Computed values

CSL Σ=3 asymmetric tilt boundary in fcc Al, with (33-1) of one grain facing (1 1 13) of the other and a common [1-10] tilt axis
functional: LAK + Landauer transport
remark: the same calculation in r2SCAN missed its lab check; a lower structure may exist
resistance-area product: 0.243 fΩ m²
average probability that an electron coming from the (33-1) grain is reflected: 23.0 %
average probability that an electron coming from the (1 1 13) grain is reflected: 27.6 %
ballistic Landauer conductance per unit area: 1.040 ×10¹⁵ S/m²

gas-phase dissociation PhNO2⁻ → Ph⁻ + NO2, parent molecule: nitrobenzene
functional: ωB97M-V//ωB97X-D3(BJ)
remark: not checked against measurements
fragmentation energy at 0 K: 3.10 eV

the reaction CHC(C)O* + O* → CC(C)O* + OH* on Ru(10-15)
functional: harmonic transition-state theory on RPBE//rev-vdW-DF2
log10 of the forward rate coefficient in s⁻¹ per surface site at 200 °C, for unit coverages of the reactants: -3.3
log10 of the forward rate coefficient in s⁻¹ per surface site at 300 °C, for unit coverages of the reactants: -0.4
log10 of the forward rate coefficient in s⁻¹ per surface site at 400 °C, for unit coverages of the reactants: 1.7
log10 k_b (s⁻¹ per site, unit coverages) at 300 °C: 2.3

amorphous In-Ga-Zn oxide (In:Ga:Zn = 1:1:4), O atom (of those within 4 Å) whose 1s level changes most at interstitial H (charge -1)
functional: HSE06 on r²SCAN geometries
remark: such values missed their lab check; a learned potential made the glass; some sites include a lasting rearrangement of the glass; most sites probably have a lower form
site-averaged magnitude of C_Q for ¹⁷O (16 sites): 3.71 MHz
lower end of the range of ¹⁷O C_Q magnitudes across 16 sites: 0.96 MHz
16-site maximum of the magnitude of C_Q = eQV_zz/h for O-17: 4.89 MHz
spread (1 s.d.) in the absolute value of the nuclear quadrupole coupling constant C_Q of ¹⁷O among 16 sites: 1.13 MHz
mean abs(C_Q) of ¹⁷O bonded to 1 In and 2 Zn (3 sites): 3.96 MHz
mean abs(C_Q) of ¹⁷O bonded to 1 In and 3 Zn (3 sites): 3.43 MHz